beta-MgMoO4 (C2/m) by r²SCAN → conduction-band Fröhlich electron–phonon coupling constant 5.00, conduction-band polaron binding energy 379 meV, effective mass of the electron polaron 17 mₑ, effective longitudinal optical phonon frequency 71 meV